Computed values

crystal & space group & case & functional & remark & result \\
\hline
single zirconium atom adsorbed on the Si-terminated (130) facet of ZrSi2 in the C49 structure & - & without reconstruction, thermodynamically most stable termination & r²SCAN & not checked against measurements; its lowest form is Si vacancy plus Si adatom plus Zr adatom; a lower path may exist; may depend on the cell's size; uses lower magnetic states in which it wasn't relaxed; this ideal face wouldn't be stable in equilibrium & Vineyard prefactor for hopping along [001] 64 THz; magnitude of the imaginary frequency at the saddle point, along [001] 4.1 THz \\
glassy Si4O5N2 & - & reaction Si-O + HBr → Si-Br + H-O of one molecule with one Si-O bond, at one 1.64 Å bond selected for low transition-state and product energies, attacked Si coordinated by 3 O and 1 N, leaving O by 2 Si, Si–O–Si angle 94° & r2SCAN on r2SCAN+rVV10 geometries & the same calculation in r2SCAN+rVV10 missed its lab check on reaction energies; a learned potential made the glass & energy of the product minus that of the free molecule plus the empty glass -0.10 eV \\
adsorbed CH2CH2OH on a molybdenum (110) surface already covered with 1.7 ethylbenzene molecules per square nanometer & - & 1.75 nm² cell, PhEt: ethylbenzene & r2SCAN+rVV10//rev-vdW-DF2 & the same calculation in rev-vdW-DF2 missed its lab check on clean surfaces; the search may have missed a lower arrangement of the layer & E_f [CH4(g)/H2O(g)/H2(g) reference] 1.24 eV \\
Mo_5 supported on β-Si3N4 (10-10) with 4.5 NH2 per nm² and 4.5 NH per nm² & - & energetically preferred flat adsorption geometry & r2SCAN+rVV10 & the flat form isn't level & total Hirshfeld spin moment of the cluster 0.1 Bohr magnetons \\
amorphous In-Ga-Zn-O (In:Ga:Zn = 2:1:3) & - & O atom (bonded to 1 Ga and 2 Zn; 2.94 Å from the defect) at interstitial H (charge -1; as H on metal; nearest metals Ga at 1.6 Å, Zn at 1.9 Å, Zn at 3.1 Å, In at 3.2 Å and In at 3.3 Å) & r²SCAN & not checked against measurements; a learned potential made the glass; usually not the lowest form at this charge; includes a lasting rearrangement of the glass; without the cell's charged background, about 0.2 eV higher per unit of positive charge; with the core hole its sign may differ & initial-state O 1s core-level shift (CLS) from the mean O binding energy in the defect-free film 0.10 eV; initial-state O 1s core-level binding energy shift relative to the same atom in the defect-free structure 0.05 eV \\
AlN & - & Zr_Al defect, 1 × 10^20 defects per cm^3, each with charge -1 and 2 unpaired electrons, no scattering by free carriers, mean over crystal directions & r2SCAN + T-matrix and Boltzmann transport & this method missed its lab check on dopants that give free carriers; the defect's scattering is probably a little low; leaves out scattering by the defect's spin or reorientation & relative lowering of the 300 K lattice thermal conductivity 67 %; additional thermal resistivity at 300 K 5.8 m K/kW \\
the reaction Rh(EtCp)(CO)2(g) + 2 CH3OH(g) → Rh(s) + EtCpH(g) + 1/20 cyclo[C(CHCH3)CHCHCHCH](g) + 2 CO2(g) + 33/20 CH4(g) & - & EtCpH: 1-ethylcyclopentadiene & CCSD(T) with measured sublimation enthalpies & - & ΔH(298 K) of reaction -1.98 eV \\
adsorbate-free Al(111) & - & surface Al atom (bonded to H and 6 Al; 0.3 Å above the adsorbate-free surface's top heavy atom) beside the adsorbed product of the step H2 → H* + H* (H2 dissociates at a bond to H), at a coverage of 0.91/nm² & RPBE ΔSCF on r2SCAN+rVV10 geometries & its lab check passed, but had no case like this; the product may have lower forms & Al 2p3/2 BE (vs. E_F, one-point calibration to experiment) 72.64 eV; aluminum 2p3/2 core-electron binding energy shift (ΔCEBE) from the same level in the substrate 0.00 eV \\
rhombohedral lanthanum aluminate & - & bismuth at the aluminum position, net spin 0 μB at charge +2 and 1 μB at charge +1 & r²SCAN & one charge is never the lowest (negative U); such barriers missed their lab check, and real ones can be far lower & Marcus barrier for conduction-band electron capture by the +2 charge state 0.15 eV; classical barrier for hole capture at charge state +1 (configuration-coordinate diagram) 0.34 eV; hole capture barrier from Marcus theory (initial charge state +1) 0.21 eV \\
NTa & P-62m, no. 189 & solute Si atoms, Δμ_i ≤ 0 and vacancy E_f ≥ 0 as the only bounds on the rich limits, no limits from other compounds & r²SCAN & not checked against measurements; may not be converged with the cell's size; this route is in doubt & equilibrium interstitial diffusion activation energy Q in the Ta-rich limit, measured from its lowest-energy site 7.15 eV; equilibrium interstitial diffusion activation energy Q in the N-rich limit, measured from its lowest-energy site 9.85 eV \\
NH3* → NH2* + H* on Si/Ti-terminated Ti5Si3(0001) & - & - & r2SCAN+rVV10//rev-vdW-DF2 & not checked against measurements; run without spin, with rev-vdW-DF2's change with spin added; the program warned about an electronic state & ΔE_rxn (species adsorbed separately) -1.74 eV \\
parallel bilayer heterojunction with GaS beneath SnS2 sliding into the AbbA CaB state from the AbbA BcA state & - & atomic planes listed from the bottom, A/B/C for anions, layers strained to share one in-plane unit cell & rev-vdW-DF2 & not checked against measurements & peak interlayer shear stress (out of AbbA BcA stacking) 309 MPa \\